DFT results

[ωB97M-V//ωB97X-D3(BJ)] reaction SiCl₂Br(g) + e⁻ → SiClBr⁻(g) + Cl(g) (remark: not checked against measurements): reaction threshold energy from thermochemistry at 0 K = 1.51 eV
[CCSD(T)//ωB97X-D3(BJ)] H-atom loss on electron ionization of gaseous SnH₂Br (products: SnHBr⁺ + H + 2 e⁻) (remark: not checked against measurements): reaction threshold energy from thermochemistry at 0 K = 10.56 eV
[PBE0-D3(BJ)//ωB97X-D3(BJ)] gas-phase dissociative ionization e⁻ + GeMe3(SMe) → GeMe3⁺ + SMe + 2 e⁻ (remark: not checked against measurements): reaction threshold energy from thermochemistry at 0 K = 9.58 eV
[PBE0-D3(BJ)//ωB97X-D3(BJ)] gas-phase DEA reaction RuOBr₂ + e⁻ → RuBr₂ + O⁻ (remark: not checked against measurements; a ground state's spin is unsure): reaction threshold energy from thermochemistry at 0 K = 2.74 eV
[CCSD(T)//ωB97X-D3(BJ)] the gas-phase dissociative ionization e⁻ + Sn(allyl) → Sn⁺ + allyl + 2 e⁻ (remark: not checked against measurements): reaction threshold energy from thermochemistry at 0 K = 9.17 eV
[PBE0-D3(BJ)//ωB97X-D3(BJ)] CH₃⁻ formation from gaseous C₂H₅F by electron-induced ion-pair dissociation, leaving CH₂F⁺, parent molecule: fluoroethane (remark: not checked against measurements): reaction threshold energy from thermochemistry at 0 K = 13.06 eV
[B2GP-PLYP-D3(BJ)//ωB97X-D3(BJ)] the gas-phase dissociative ionization e⁻ + SbHCl → SbCl⁺ + H + 2 e⁻ (remark: not checked against measurements): reaction threshold energy from thermochemistry at 0 K = 10.77 eV
[B2GP-PLYP-D3(BJ)//ωB97X-D3(BJ)] dissociative attachment reaction e⁻ + [TaCl₅]2(g) → TaCl₅⁻(g) + TaCl₅(g) (remark: not checked against measurements): reaction threshold energy from thermochemistry at 0 K = -1.45 eV